| Formula | Case | Functional | Remark | Minimum energy thermochemically required for the reaction at 0 K [eV] |
|---|---|---|---|---|
| the gas-phase dissociative electron attachment e⁻ + MoCp(NO) → Mo(NO) + Cp⁻ | - | r²SCAN-D4//ωB97X-D3(BJ) | not checked against measurements; a ground state's spin is unsure | 1.72 |
| gas-phase dissociative electron attachment e⁻ + SiF3(NEt2) → SiF3 + NEt2⁻ | - | B2GP-PLYP-D3(BJ)//ωB97X-D3(BJ) | not checked against measurements | 3.83 |
| gas-phase ion-pair formation e⁻ + GeCl3(acac) → GeCl2(acac)⁺ + Cl⁻ + e⁻ | acac: acetylacetonato | PBE0-D3(BJ)//ωB97X-D3(BJ) | not checked against measurements | 5.81 |
| gas-phase EI fragmentation pathway MnH(CO) + e⁻ → Mn(CO) + H⁺ + 2e⁻ | - | PBE0-D3(BJ)//ωB97X-D3(BJ) | not checked against measurements; a ligand is only loosely held, with no true bond | 16.24 |
| reaction NbF2Cl(g) + e⁻ → NbF2⁻(g) + Cl(g) | - | PBE0-D3(BJ)//ωB97X-D3(BJ) | not checked against measurements | 3.55 |
| electron ionization of gaseous CF3CHFCF3 with neutral loss of CF3CHF to leave CF3⁺ and 2 free electrons | parent molecule: 1,1,1,2,3,3,3-heptafluoropropane | B2GP-PLYP-D3(BJ)//ωB97X-D3(BJ) | this method's mean absolute error is over its lab check's limit | 12.90 |
| reaction ReOF4(g) + e⁻ → ReF4⁻(g) + O(g) | - | r²SCAN-D4//ωB97X-D3(BJ) | not checked against measurements; a ground state's spin is unsure | 3.76 |
| gas-phase EI fragmentation pathway LaF3 + e⁻ → LaF2 + F⁺ + 2e⁻ | - | r²SCAN-D4//ωB97X-D3(BJ) | not checked against measurements | 24.14 |